Computed values

crystal & space group & method & volume [Å³ per atom] \\
\hline
hexagonal AgYO$_{2}$ & P6$_{3}$/mmc, #194 & r²SCAN & 14.2 \\